* Ta on Hf's site near the interface of monoclinic HfO2(001) on amorphous SiO2, 1.0 Å into the monoclinic HfO2 from interface 2, at a site bonded to 7 O, Fermi level at the VBM of monoclinic HfO2, against bcc Ta and hcp Hf: r2SCAN meta-GGA (remark: one site in one model; not checked against measurements) formation energy, charge state +1 -0.65 eV, formation energy, charge state 0 3.47 eV, formation energy, charge state -1 8.27 eV
* gas-phase dissociative electron attachment e⁻ + Nb(O)Et3 → NbEt3 + O⁻: PBE0-D3(BJ)//ωB97X-D3(BJ) (remark: not checked against measurements) reaction threshold energy from thermochemistry at 0 K 6.25 eV
* the reaction SiH3N(CH3)2* → SiH2N(CH3)2* + H* on Si-terminated PtSi(011) (axes b < a < c) precovered with 5.1 F per nm², 1.58 nm² cell: RPBE//rev-vdW-DF2 (remark: the surface itself rearranges; the layer rearranges into a higher form than its reference, and a lower one may exist; any barrier to entering the layer is left out; DFT didn't follow the whole path) transition-state energy relative to the gas-phase reactant 1.11 eV
* AlN2Ti [I41/amd, No. 141], chlorine interstitial migration, resting configuration: Cl substituting for N, displaced N atom pushed off its site, maximum-diffusivity direction within the (001) plane, P_Cl2 = 1 bar, dilute solution assumed, no compound formed: r²SCAN + harmonic transition-state theory (remark: not checked against measurements; the small cell strains the interstitial, raising its energy; the small cell strains the saddle, raising its energy; a lower path may have been missed) log10 P (permeability in atoms/m/s, T = 100 °C) -133.7, log10 P (permeability in atoms/m/s, T = 400 °C) -66.6, log10 P (permeability in atoms/m/s, T = 800 °C) -35.4
* lone Co adatom at a step of V(110) whose edge runs along a close-packed row: DFT (PBEsol) (remark: the adatom is metastable, as it's lower once it enters or rearranges the surface; functionals disagree on its spin) distance to the closest V atom at the foot of the step 2.15 Å, net Bader charge at the bottom of the step -0.82 e, absolute value of the Hirshfeld magnetic moment at the step's foot 0.00 μ_B
* m-O2Zr, lanthanum replacing zirconium paired with germanium replacing zirconium, charge -1, atom: Ge with 6 O at 1.83 to 2.04 Å, part of the defect: r²SCAN ΔSCF (remark: such values missed their lab check) Ge 2p XPS chemical shift vs. Ge on the Zr site (q = 0) -0.25 eV, initial-state contribution to the Ge 2p core-level shift relative to substitutional Ge on the Zr site in charge state 0 -0.27 eV, final-state relaxation contribution to the Ge 2p BE shift (reference: Ge on the Zr sublattice at charge 0) 0.02 eV
* encounter complex in the gas-phase silyl-transfer reaction between MoI4 and SiHCl3 yielding Mo(SiCl3)I3 and HI, S = 1: ωB97M-V//ωB97X-D3(BJ) (remark: not checked against measurements) 298 K enthalpy referenced to the isolated reactants -10.9 kJ mol⁻¹
* CdMg3Te4 [P-43m, No. 215], fluorine at an interstitial site, ordered alloy: r²SCAN+rVV10 with HSE06 band edges + a polaron self-interaction correction (remark: a lower state may be missing; a charge may not be stable; such peaks were too low in GaN) peak emission energy E_em for electron capture at charge 0 (if radiative) 1.91 eV
* In-Ga-Zn oxide (amorphous, 5:1:6 metal atomic ratio), Zn atom (bonded to 4 O at 1.92 to 2.15 Å), defect-free, melt-quenched sample 7: r²SCAN with semicore states (remark: such values missed their lab check; a learned potential made the glass) nuclear quadrupole coupling constant C_Q of ⁶⁷Zn -24.5 MHz
* HfO2:(Y,H) in the polar Pca2₁ phase, 3.12% cation-site Y and 1.56% anion-site H, zero stress, single Hf31YO63H SQS, homogeneous polarization switching via Pbcm, O ions crossing the cation planes: HSE06 on r²SCAN+rVV10 geometries calculated E_g (at the transition state) 5.91 eV
* α-quartz O2Si [P3221, No. 154], mercury replacing silicon, charge -1, spin 1/2, about C2 symmetry, nucleus: Hg with 4 O at 1.98 to 2.20 Å, part of the defect and with the most spin: PBEsol on HSE06 geometries (remark: the isotropic part lacks core polarization) isotropic hyperfine constant a_iso of mercury-199 1065 MHz, anisotropic ¹⁹⁹Hg hyperfine constant b (A∥ = a + 2b) 89.0 MHz
* a bilayer of ZrSSe (Se-Zr-S from the bottom) on SnSe2 in AbC AcB stacking, sites lettered from the bottom, anions in capitals, strained to a common lattice: r²SCAN+rVV10 (remark: not checked against measurements) interlayer spacing d (between the facing atomic planes) 3.203 Å, dipole potential step (upper vacuum relative to lower vacuum) 114.7 mV, interlayer C-mode frequency (rigid-layer approximation) 12.9 cm⁻¹, rigid-layer compressional mode frequency 29.8 cm⁻¹, areal density of electrons transferred from the bottom to the top layer -0.97 ×10¹² cm⁻²
* an O vacancy near the interface of GeO2 on Ge(001), 4.8 Å into the amorphous GeO2 from interface 1, at a site bonded to 2 Ge: HSE06 hybrid DFT (remark: one site in one model) net spin moment of the cell at charge 0 0.00 μ_B, d_min(Ge–Ge) across the vacancy, q = 0 2.52 Å
* Si2Ti [Fddd, No. 70], one I atom captured by the Ti monovacancy, I coordinated by 4 Ti and 10 Si, one Si displaced from its site onto the Ti sublattice, vacancy formation energy included, I from HI with H2 as by-product, removed Ti referenced to elemental Ti: RPBE on rescaled r²SCAN geometries (remark: not checked against measurements) solution energy without ZPE correction 6.45 eV, ΔE_sol (with r2SCAN ZPE correction) 6.48 eV
* indium zinc oxide (amorphous, 2 In per 1 Zn), O atom (bonded to 3 In; 3.57 Å from the defect) at an O vacancy holding two H (charge +2; as one H on metal and a hydroxyl; the missing O was bonded to 3 In and 1 Zn; nearest metals In at 2.1 Å, In at 2.1 Å, In at 2.6 Å, Zn at 2.9 Å and In at 3.2 Å): LAK on r²SCAN geometries (remark: such values missed their lab check; a learned potential made the glass) nuclear quadrupole coupling constant C_Q of ¹⁷O 3.65 MHz
* amorphous In-Ga oxide (In:Ga = 3:1), O atom (bonded to 3 In and 1 Ga at 2.01 to 2.28 Å), defect-free, quenched sample 5: r²SCAN with semicore states (remark: such values missed their lab check; a learned potential made the glass) nuclear quadrupole coupling constant C_Q of ¹⁷O 2.60 MHz
* gallium zinc oxide (amorphous, 1 Ga per 5 Zn), Zn atom (bonded to 4 O at 1.92 to 2.08 Å), defect-free, melt-quenched sample 7: r²SCAN with semicore states (remark: such values missed their lab check; a learned potential made the glass) nuclear quadrupole coupling constant C_Q of ⁶⁷Zn -23.4 MHz
* baddeleyite-type HfO2, sulfur replacing oxygen paired with nitrogen replacing oxygen, charge 0, spin 1/2, on the O site with 4 Hf at a mean 2.20 Å and the O site with 3 Hf at a mean 2.08 Å, about C1 symmetry, nucleus: Hf with 6 O at 2.04 to 2.25 Å and 1 N at 2.33 Å, 2.33 Å from the atom with the most spin: PBEsol on HSE06 geometries (remark: this charge is never the stable one) N↑ − N↓ in the atom's Voronoi cell 0.038 electrons
* indium zinc oxide (amorphous, 5 In per 1 Zn), O atom (of those within 4 Å) whose 1s level changes most at an O vacancy holding one H (charge +1): r2SCAN meta-GGA (remark: such values missed their lab check; a learned potential made the glass; some sites include a lasting rearrangement of the glass) 21-site mean of the magnitude of C_Q = eQV_zz/h for O-17 2.90 MHz, minimum absolute nuclear quadrupole coupling constant C_Q of oxygen-17 among 21 sites 1.17 MHz, largest absolute ¹⁷O quadrupole coupling constant C_Q among 21 sites 5.74 MHz, variability (1 SD) in the magnitude of the ¹⁷O QCC (C_Q) across 21 sites 1.40 MHz, mean absolute ¹⁷O NQCC (C_Q) for the 8 sites with a first coordination shell of 3 In and 1 Zn 3.17 MHz, site-averaged ¹⁷O quadrupolar coupling magnitude abs(C_Q) over 9 sites bonded to 4 In 1.95 MHz
* zinc-blende AsGa [F-43m, No. 216], vacancy on the arsenic sublattice paired with antisite gallium on the arsenic sublattice, Q = +2, S = 1/2, point group ~Cs: r²SCAN on HSE06 geometries (remark: probably depends on the cell's size) summed spin population Σρ(As) 0.45 electrons, summed spin population Σρ(Ga) 0.55 electrons
* grain boundary diffusion of Ta along the Σ5 (210)[001] symmetric tilt grain boundary in fcc Rh: DFT (PBEsol) (remark: the same calculation in r2SCAN missed its lab check) segregation energy relative to the most stable site in bulk Rh (negative = favourable) -0.12 eV
* gaseous MoBr(CO)4, name: bromotetracarbonylmolybdenum: G0W0@ωB97X-D3(BJ)//ωB97X-D3(BJ) (remark: not checked against measurements) ionisation energy of occupied level 19, counted from the highest, degenerate levels grouped 19.8 eV, ionisation energy of occupied level 20, counted from the highest, degenerate levels grouped 23.1 eV, ionisation energy of occupied level 21, counted from the highest, degenerate levels grouped 35.1 eV, ionisation energy of occupied level 22, counted from the highest, degenerate levels grouped 35.9 eV
* second intermediate in the aqueous cleavage of the Si-Si bond of SiH2F-SiH3 (a cluster model of silicon) by F⁻ with NH4⁺, 3 further explicit waters, etchant at 1 mol/L, its parts already together, associative path; at this point: with the bond broken and a new group on the center: B3LYP-D4/C-PCM Si-Si bond distance (bond to the leaving group) 4.454 Å, Si–O bond distance (new bond) 1.918 Å, angle subtended at the central atom by the added group and the leaving group 39 degrees
* amorphous In-Ga oxide (In:Ga = 2:1), O atom (neighbours Ga at 1.88 Å (which has 4 O), Ga at 1.91 Å (4 O), In at 2.30 Å (6 O), In at 2.34 Å (6 O); 3.99 Å from the defect) at an O vacancy holding one H (charge +1; as H on metal; the missing O was bonded to 3 In and 1 Ga; nearest metals In at 2.2 Å, In at 2.2 Å, In at 2.2 Å, Ga at 2.3 Å and Ga at 4.0 Å): LAK on r²SCAN geometries (remark: such values missed their lab check; a learned potential made the glass) nuclear quadrupole coupling constant C_Q of ¹⁷O -3.85 MHz, asymmetry η_Q of the quadrupole coupling tensor 0.22